Compound; Space group; Case; Theory; Remark; Migration barrier [eV]; Ea of diffusion including the defect formation energy, stoichiometric compound at 300 °C [eV]; Diffusion barrier with the lowest metastable state along the pathway as the energy zero [eV]
Zr3Al; No. 221; Zr self-interstitial (Zr(i)); r2SCAN; "this method missed its lab check on diffusion in compounds; its lowest form is Zr on Al's site plus Al interstitial"; 0.70; 4.93; 0.64